Calculated properties

Formula  Case  Functional  Remark  Anion vertical detachment energy (the anion is rearranged) [eV]
gaseous IrCp(py)  name: (cyclopentadienyl)(pyridine)iridium  B2GP-PLYP-D3(BJ)//ωB97X-D3(BJ)  not checked against measurements; the ion is at best metastable  1.32